Calculated properties

the gas-phase dissociative ionization e⁻ + PdCl2(PMe3) → PdCl(PMe3) + Cl⁺ + 2 e⁻ was studied in r2SCAN-D4//ωB97X-D3(BJ) (remark: not checked against measurements), where its thermochemical reaction threshold ΔE(0 K) equals 16.57 eV.
Within PBE0-D3(BJ)/SMD//B3LYP-D4, hydrolytic Si-O cleavage of SiF<sub>3</sub>-OB(OH)<sub>2</sub> (a cluster representing borosilicate glass) by aqueous acid (H<sub>3</sub>O⁺) (3 additional explicit water molecules, 1 M etchant, associative mechanism) (remark: this method missed its lab check; probably too high, as the hydronium must stay beside the bond) is found to have a product-complex free energy at 25 °C, referenced to the free reactants of 36.5 kJ mol⁻¹.
Within optB88-vdW//rev-vdW-DF2, the CN adlayer on the Al-terminated Al<sub>3</sub>Ti(110) surface (in-plane cell area 1.4 nm²) (remark: not checked against measurements) is found to have an integral formation energy per adsorbate at 0.7 nm⁻² coverage, vs. CH<sub>4</sub>(g), NH<sub>3</sub>(g) and H<sub>2</sub>(g) of 1.86 eV.
the aqueous conversion of [Fe(C3H4N2)(OH)(H2O)4]⁺ (octahedral, quintet, ligand bound by 1 ring N, protonated at ring N) to [Fe(C3H4N2)(OH)(H2O)3]⁺ (trigonal bipyramidal, quintet, ligand bound by 1 ring N, protonated at ring N) (balanced by liquid water; ligand, in any protonation state: imidazole) was studied in PBE0-D3(BJ)/SMD//B3LYP-D4 with no outer waters (remark: not checked against measurements), where its Gibbs energy change under standard-state conditions at 25 °C equals -11.3 kJ mol⁻¹.
Within r2SCAN + dilute-defect thermodynamics, NbSi<sub>2</sub> in P6<sub>2</sub>22 (0.2 at.% Si-rich) (remark: this method missed its lab check on diffusion in compounds) is found to have an effective activation energy of Si vacancy diffusion along the c axis at 300 °C (formation + migration) of 4.36 eV, a total effective activation energy Q<sub>c</sub> for diffusion parallel to the c axis by the Nb antisite/vacancy defect pair at 300 °C, sum of formation and migration terms of 10.46 eV, an effective activation energy of Nb interstitial diffusion along the c axis at 300 °C (formation + migration) of 9.11 eV and an effective activation energy of Si interstitial diffusion along the c axis at 300 °C (formation + migration) of 2.64 eV.
substitutional Pt at the Mo site 0.1 Å below the Mo/Si-terminated (110) surface of tetragonal MoSi<sub>2</sub> was studied in rev-vdW-DF2, where its z(Pt) − z(top atoms of clean surface) equals -0.29 angstrom, its deviation of the platinum atom from the regular lattice position equals 0.19 angstrom, its nearest-neighbor Pt–Si distance equals 2.46 angstrom, its QTAIM charge of Pt equals -1.36 e and its maximum host-atom displacement equals 0.11 angstrom.
Within r2SCAN on r2SCAN+rVV10 geometries, an Al atom (bonded to 2 C and Cl, and to O of the surface) of intact adsorbed AlMe2Cl on amorphous InGaZnO<sub>4</sub> with 6.9 OH groups/nm² (surface coverage 0.86 nm⁻²) (remark: one small patch, and a learned potential made the glass; the surface is metastable, as it has a lower form; a bond of the surface opens) is found to have an Al Bader charge (ground state) of 2.34 e, a final-state partial charge on Al from Bader analysis, including the charge of the core hole of 2.48 e and a core-hole-induced increase in the adsorbate's Bader electron count (overestimates CT) of 0.20.
Within PBEsol on HSE06 geometries, the vacancy-As pair (V<sub>C</sub>–As<sub>Si</sub>) in 4H-SiC in P6<sub>3</sub>mc (4H, charge state +2, S = 1/2, hexagonal C and Si sites (hh), approximately C_3v symmetry) is found to have a net spin magnetization summed over all As sites of 0.20 electrons, a net spin magnetization summed over all C sites of 0.36 electrons and a net spin magnetization summed over all Si sites of 0.44 electrons.
gaseous RuF3Cl⁻ (quartet, anion of: chlorotrifluororuthenium) was studied in ωB97X-D3(BJ), where its distance from the Ru centre to the nearest ligand F atom equals 1.884 angstrom, its maximum Ru–F distance (central atom to ligand) equals 1.902 angstrom, its Ru–Cl interatomic distance equals 2.291 angstrom, its min ∠Cl-Ru-F equals 91 °, its largest Cl–Ru–F bond angle equals 180 ° and its smallest ∠(F–Ru–F) equals 89 °.
gas-phase elimination of atomic fluorine from SiFBr<sub>3</sub>⁺ yielding SiBr<sub>3</sub>⁺ was studied in ωB97M-V//ωB97X-D3(BJ) (remark: not checked against measurements), where its D(0 K) equals 3.38 eV.
the Mo2N (fcc metal with ordered N in half of its octahedral holes)(001) / fcc Ir(111) junction (listed from the bottom up, matched at 6:17 surface cells, strained by up to 1.6%, each crystal's close-packed rows turned from the last one's by 4°) was studied in PBEsol (remark: the same calculation in r2SCAN missed its lab check; an idealized interface; a lower structure may exist), where its work of adhesion (W<sub>adh</sub>) between the lower Mo<sub>2</sub>N slab and the upper iridium slab equals 3.84 J/m2.
the reaction Al(CH3)3(g) + 1/2 [NiCl2]2(g) → Ni(s) + Al(CH3)Cl2(g) + 2 CH3(g) was studied in rev-vdW-DF2 (remark: this method missed its lab check, putting depositions too far uphill), where its ΔE<sub>el</sub> for the reaction equals 0.49 eV, its reaction Gibbs energy at 200 °C with all gaseous species at partial pressures of 1 bar equals -0.50 eV, its reaction Gibbs energy at 300 °C with all gaseous species at partial pressures of 1 bar equals -0.67 eV and its reaction Gibbs energy at 400 °C with all gaseous species at partial pressures of 1 bar equals -0.84 eV.